crystal & symmetry & case & method & surface energy [J/m2] \\
\hline
RuCo2Ni2 & C2/m & (100) surface, 10.8 Å film & DFT (r2SCAN) & 2.50 \\